DFT results

Task: estimate the rev-vdW-DF2//r2SCAN+rVV10 result for tetrakis(dimethylamido)hafnium adsorbed on a full inhibitor layer of CF3C2H4SH (bound by CF3C2H4SH + OH* → C3H4SF3* + H2O; 3.3 per nm²) on amorphous HfO2 with 6.7 OH/nm² (1.19 nm² supercell) (remark: not checked against measurements; one patch of a glass that a learned potential made).
Answer: molecular E_ads, negative for exothermic adsorption -0.69 eV

Q: What does r2SCAN+rVV10 give for bis(ethylcyclopentadienyl)ruthenium adsorbed on a full inhibitor layer of octylphosphonic acid (bound by OctPO3H2 → PC8H18O3* + ½ H2; 5.0 per nm²) on bare TiN(100) (1.78 nm² cell) (remark: not checked against measurements; its electronic state is in doubt)?
A: The molecular E_ads, negative for exothermic adsorption is -0.62 eV.